Simulation summary

According to SevenNet-l3i5+D3(BJ) (machine-learned potential), O substituting for Cl in RbRuCl6 [R-3m] (1 in 24) has a substitution energy E<sub>sub</sub> of 0.37 eV.